Simulation summary

ReSSe (C2/m) | r2SCAN+rVV10 (remark: without LO-TO splitting) | top optical phonon 354 cm⁻¹
O8PdSrV2 (P-3) | r2SCAN+D3(BJ)-ATM | hole mass (harmonic mean over directions) 3.135 m_e
AgAu5 (P-62m), applied [0001]–[11-20] shear of +1.5% | PBEsol | lowest optical phonon at the zone centre (negative if imaginary) 47.40 cm⁻¹
AsCa2Pd3 (R-3m) | TM | volume 18.5 Å³ per atom
trigonal BaSi2, under biaxial strain of +1.5% in the (10-10) plane | r²SCAN | lowest optical phonon at the zone centre (negative if imaginary) 132.2 cm⁻¹
Ca2FeO6W (Fm-3m) | r²SCAN | volume 11.9 Å³ per atom
Se6Ti2Zr (P-3m1) | HSE06+D3(BJ) | calculated band gap 0.00 eV
InS4Sb (P2/m), -0.5% [010] uniaxial strain | r2SCAN+rVV10 | calculated band gap 0.63 eV
HfMgZn (P4/nmm) | SOGGA11 | volume 20.5 Å³ per atom
PtV4 (R-3m) | PET-MAD-S 1.6 (machine-learned potential) | bulk modulus 191 GPa
Ba2CN2BrI (Cm) | MACE-MPA-0+D3(BJ) (machine-learned potential) | lowest optical phonon at the zone centre (negative if imaginary) 51.62 cm⁻¹
CaMgSn2O6 (R3) | r²SCAN | volume 12.2 Å³ per atom
CdHgS5Zn3 (Imm2) | HSE06 | calculated smallest direct gap 2.156 eV
ZrAl2 (P6/mmm) | PET-MAD-S 1.6 (machine-learned potential) | lowest optical phonon at the zone centre (negative if imaginary) 139.9 cm⁻¹
AlAs4Ga2In (Amm2) | PBEsol (remark: without LO-TO splitting) | top optical phonon 348 cm⁻¹
Al2Se5Zn2 (P-3m1) | TM | calculated smallest direct gap 0.782 eV